Calculated properties

anatase (TiO2), substitutional chromium impurity at the titanium site, charge -1, spin 3/2, about D2d symmetry, nucleus: Ti with 6 O at 1.90 to 2.01 Å, 3.01 Å from the atom with the most spin, mean of 4 alike / HSE06 / atomic spin population (Voronoi partitioning): 0.007 electrons / atomic s spin population ρs (PAW sphere): 0.001 electrons / d contribution to the site's PAW-sphere spin magnetisation: 0.007 electrons
zinc-blende GaAs [F-43m], Sn on Ga's site next to a vacancy of As, net spin 0 μB at charge +2 and 1 μB at charge +1 / HISS (remark: one charge is never the lowest (negative U)) / ΔQ (+2/+1): 4.95 amu^½ Å / ΔR_max between charge states +2 and +1: 0.54 Å
RuAl(110) + 8.0 N/nm² (adsorbed on the bare surface), reaction 1/2 N2(g) → N(surface), surface unit cell of 1.00 nm² / rev-vdW-DF2//r2SCAN+rVV10 (remark: r2SCAN+rVV10 missed its lab check; a rebuilt layer, which a real surface needn't reach; r2SCAN+rVV10's magnetism here may be an artefact) / average ΔE of reaction over the coverage range from zero to the present coverage: -0.46 eV / average reaction energy from 4.0 per nm² to this coverage: -0.15 eV
α-Al2O3, germanium-carbon pair (Ge_{Al}–C_{Al}), charge +1, spin 1/2, about C3 symmetry, nucleus: O with 1 C at 1.39 Å and 3 Al at 1.97 to 2.16 Å, 1.39 Å from the atom with the most spin, mean of 3 alike / PBEsol on HSE06 geometries / ¹⁷O isotropic hyperfine coupling constant: -11.0 MHz / ¹⁷O anisotropic HFCC A_aniso (A∥ = A_iso + 2A_aniso): -13.4 MHz / eQV_zz/h at the ¹⁷O nucleus: -8.51 MHz / atomic spin population (Voronoi partitioning): 0.074 electrons
CH4 adsorbed on Ge(110), with one H on each top Ge atom, coverage 0.74 per nm², intact / RPBE-D3//r2SCAN+rVV10 (remark: not checked against measurements) / E_slab+ads − E_slab − E_ads,free: -0.11 eV
H_i defect in amorphous Ga-Zn oxide, cation ratio Ga:Zn = 1:1, realization no. 7 of the 162-atom cell / HSE06 (relaxed in HSE06) + transition-state theory with r2SCAN prefactors (remark: a learned potential made the glass; the activation energy is too high, to judge by measurements) / log10 D (cm²/s) at 100 °C, EF at the CBM, with trapping in charge state -1: -17.3 / log10 D (cm²/s) at 200 °C, EF at the CBM, with trapping in charge state -1: -14.1 / log10 D (cm²/s) at 300 °C, EF at the CBM, with trapping in charge state -1: -12.0 / log10 D (cm²/s) at 400 °C, EF at the CBM, with trapping in charge state -1: -10.6
amorphous In-Zn-O with In:Zn = 5:1, O atom (bonded to 2 In and 1 Zn; 3.63 Å from the defect) at an O vacancy holding one H (charge +1; as H on metal; the missing O was bonded to 4 In; nearest metals In at 2.0 Å, In at 2.4 Å, In at 2.5 Å, In at 2.7 Å and Zn at 3.1 Å) / HSE06 on r2SCAN geometries (remark: such values missed their lab check; a learned potential made the glass) / nuclear quadrupole coupling constant C_Q of ¹⁷O: 5.38 MHz
threefold-coordinated O with a dangling bond (bonded to three Hf) near the a-HfO2/monolayer-MoS2 interface, 1.4 Å into the amorphous HfO2 from interface 2, total charge +1, reaction: O-H + H on an anion → bare O + H2 / r2SCAN+rVV10 (remark: one path at one site in one model; not checked against measurements) / energy of the initial state relative to the neutral dangling bond alone, H2 in the gas and a hole at the valence edge of monolayer MoS2: -4.76 eV
SiO2 (amorphous, F coverage 4.1 nm⁻²), etch step (*O)3SiF + CF4(g) → (*O)2SiF2 + *OCF3 (CF4 breaking the Si-O back bond), at the Si atom initially bonded to one F (1.56 Å) and three O (1.61, 1.62, 1.64 Å), 1.64 Å bond cleaved, 1.45 nm² surface cell / r2SCAN+rVV10 (remark: this method missed its lab check on barriers; one patch of a glass that a learned potential made; one site of one small amorphous model; the surface is metastable, as it has a lower form) / E(TS) − E(adsorbed reactants): 3.32 eV / barrier height relative to the separated reactants: 2.98 eV / reverse activation barrier: 4.38 eV / overall barrier height (largest energy of any state relative to any preceding state): 3.32 eV
bare RuO2(110), ordered monolayer of the carboxylic acid C7H6O2 (R-COOH → RCOO* + H*, R = phenyl, H* on a surface anion) / r2SCAN+rVV10 on rev-vdW-DF2 geometries (remark: not checked against measurements; r2SCAN+rVV10's magnetism here may be an artefact; a small difference, which magnifies errors; at one density or more, without spin, though the layer may be magnetic) / ΔE per added molecule (2.55 → 3.40 molecules/nm², ΔE < 0 favorable): -1.7 eV
polar orthorhombic Hf0.75Zr0.25O2 with Ti substituting for 3.12% of the cations, zero stress, single Hf23Zr8TiO64 SQS, homogeneous polarization switching via the tetragonal phase / HSE06 on r2SCAN+rVV10 geometries (remark: not checked against measurements) / polarization switching barrier: 60.4 meV per formula unit
monoclinic Ga2O3, zinc in an interstitial position, defects of charge +2, no scattering by free electrons or holes, mean over crystal directions / r2SCAN + T-matrix and Boltzmann transport (remark: this method missed its lab check on dopants that give free carriers; the defect's scattering is probably a little low) / threshold defect concentration (10% decrease in lattice thermal conductivity κ_lat, 300 K): 2.1e+19 cm⁻³ / threshold defect concentration (50% decrease in lattice thermal conductivity κ_lat, 300 K): 3.6e+20 cm⁻³
ZrN [Fm-3m], In migration by the vacancy mechanism, on N's site, paired with a vacancy of N / RPBE on r2SCAN geometries (remark: not checked against measurements; activation energies built on it missed their lab check) / 3D migration barrier: 2.91 eV / E_saddle,max (solute hops) − E_min (solute–vacancy pair): 2.15 eV
interstitial O near the interface of Hf0.5Zr0.5O2/SiO2 on Si(001), 1.5 Å into the amorphous SiO2 from interface 3, the second interface of SiO2 with Hf0.5Zr0.5O2, bonded to 1 O + 1 Si at charge 0, bonded to 2 Si at charge -2 / TASK (remark: one site in one model; shallow levels aren't counted) / Fermi-level-independent charge state within the band gap of Si: -2 e
surface reaction Co(tmeda)Cl2(a) + SiCl3(a) → Co(tmeda)Cl(a) + SiCl4(a) on a slab of Co/Si-terminated CoSi2(110), tmeda: tetramethylethylenediamine / harmonic transition-state theory on rev-vdW-DF2 (remark: this method missed its lab check on barriers; only an estimate, as no saddle converged; further bonds break past the saddle) / common logarithm of the rate constant of the back reaction in s⁻¹ per site, at 300 °C and unit coverages: 13.1
SiCl4 on the Co/Si-terminated CoSi(100) surface at an initial Si adatom coverage of 13.7 nm⁻², 1.17 nm² surface supercell / r2SCAN+rVV10//rev-vdW-DF2 (remark: the same calculation in rev-vdW-DF2 missed its lab check on clean surfaces; the slab's lower magnetic state isn't used) / chemisorption or physisorption energy (negative if bound): -0.45 eV
otherwise clean InP(111)A-2×2, reaction CH3* + H* → CH4(g) (recombinative desorption) at two bonded surface atoms (In-CH3 and P-H), 1.80 nm² cell / transition-state theory on r2SCAN+rVV10 (remark: this method missed its lab check on barriers; a higher saddle may lie on the way) / log10(k/s⁻¹) at 400 °C: 1.0 / log10(k/s⁻¹) at 550 °C: 3.2 / log10(k/s⁻¹) at 700 °C: 4.7
amorphous oxide with a metal composition of In:Ga:Zn = 3:1:2, O atom (bonded to 2 In, 1 Ga and 1 Zn; 3.72 Å from the defect) at interstitial H (charge +1; as a hydroxyl; nearest metals Zn at 2.4 Å, In at 2.5 Å, Zn at 2.7 Å, In at 2.8 Å and Ga at 2.8 Å) / r²SCAN (remark: such values missed their lab check; a learned potential made the glass) / nuclear quadrupole coupling constant C_Q of ¹⁷O: 4.41 MHz / electric-field-gradient (EFG) asymmetry η: 0.72
HF2⁻ cleavage of Si-C in SiF3-CF3(aq), a cluster model of a low-κ film as made or after plasma, +3 explicit H2O, 1 M etchant, associative route, 2nd alternative to the lowest route found / r2SCAN-D4/SMD//B3LYP-D4 (remark: this method missed its lab check; rough, as a constrained structure stands in for a saddle) / ΔG‡ at 25 °C (maximum rise in G from the reactants or any prior minimum): 103.8 kJ mol⁻¹
an O vacancy with added H and F near the interface of amorphous SiO2 on amorphous InGaZnO4, 3.3 Å into the amorphous InGaZnO4 from interface 1 / r²SCAN (remark: one site in one model; includes a wider rearrangement of the stack; a lower structure may be missing; not checked against measurements) / fixed-charge (q = +2) binding energy relative to free H and F atoms, positive if bound: 7.70 eV / binding energy relative to free H and F atoms, positive for bound, Fermi level at the valence-band edge (EF = E_VBM) of amorphous InGaZnO4: 7.70 eV / binding energy of one H and one F atom with respect to free atoms, positive for bound, Fermi level at the middle of the amorphous InGaZnO4 band gap: 7.70 eV / E_bind (positive = bound) referenced to single H and F atoms in vacuum, EF = EC of a-InGaZnO4: 7.70 eV
the gas-phase dissociative electron attachment e⁻ + AsH(OiPr)2 → As(OiPr)2⁻ + H / CCSD(T)//ωB97X-D3(BJ) (remark: not checked against measurements) / thermochemical threshold at 0 K: 1.87 eV
(10-10) face of AlN whose topmost Al atoms each carry one NH2 and whose topmost N atoms each carry one H, band of the antisymmetric N-H stretch of weakly hydrogen-bonded NH2 bonded to Hf (one mode per cell) at the reacting site before the step N-H* + N-Hf(NH2)3* → (N)2Hf(NH2)2* + NH3 (earlier: HfCl4 binds at N-H and loses Cl as HCl, then NH3 replaces the grafted group's Cl with NH2, releasing HCl (three times)), 0.9 nm² supercell / PBEsol (remark: not checked against measurements; another conformer than in r2SCAN+rVV10) / IR intensity per cell with the field normal to the surface: 4.9 km/mol
h-BN [P63/mmc], Mg on B's site next to interstitial H, at the measured lattice, charge +1, spin 1/2, about C1 symmetry, nucleus: N with 3 B at 1.44 to 1.46 Å, 2.42 Å from the atom with the most spin / HSE06 / isotropic part of the nitrogen-14 hyperfine tensor: 7.25 MHz / ¹⁴N anisotropic hyperfine constant b (A∥ = a + 2b): 2.75 MHz / CQ(¹⁴N): 0.23 MHz / EFG asymmetry (Vxx − Vyy)/Vzz: 0.74 / atomic spin population (Voronoi partitioning): 0.045 electrons / atomic s spin population ρs (PAW sphere): 0.003 electrons
amorphous oxide with a metal composition of In:Ga:Zn = 1:3:2, O atom (bonded to 1 Ga and 3 Zn; 3.10 Å from the defect) at an O vacancy (charge 0; the missing O was bonded to 2 In and 2 Zn; nearest metals Zn at 1.4 Å, In at 1.8 Å, Zn at 2.3 Å, In at 3.1 Å and Zn at 3.2 Å) / HSE06 on r2SCAN geometries (remark: such values missed their lab check; a learned potential made the glass; the sign means little, as η is near 1) / nuclear quadrupole coupling constant C_Q of ¹⁷O: 2.27 MHz